Calculated properties

AgCuIn4 (space group #123)
functional: MACE-MPA-0 (machine-learned potential)
lowest Γ-point phonon frequency excluding acoustic modes (imaginary reported as negative): 55.13 cm⁻¹